DFT results

Task: estimate the HSE06 on r2SCAN geometries result for SnO2 (P42/mnm) with Bi on 6.25% of the Sn sites (1.7×10²¹ cm⁻³) (periodic array of neutral dopants, at the undoped r2SCAN lattice, no spin-orbit coupling) (remark: not checked against measurements).
Answer: mean energy of the minority-spin Bi s level in the conduction band (above the valence band edge) 3.02 eV, bottom of the minority-spin Bi s level in the conduction band (above the valence band edge) 2.86 eV, top of the minority-spin Bi s level in the conduction band (above the valence band edge) 3.17 eV, filling of the minority-spin Bi s level in the conduction band 0.0 % and share on Bi of the minority-spin Bi s level in the conduction band 31 %